Computed values

Formula, Space group, Functional, Spin splitting at the top of the valence band with the r2SCAN meta-GGA [meV], r²SCAN spin-splitting energy ΔE at the CBM [meV], Rashba parameter at the conduction band minimum (r2SCAN) [eV Å], "Proportion of conduction band edge spin polarization along one axis, r2SCAN meta-GGA [%]", Valley splitting energy at the top of the valence band with the r2SCAN meta-GGA [meV]
monoclinic SnGeTe2, #8, r²SCAN with spin-orbit coupling, 57, 82, 2.09, 56, 57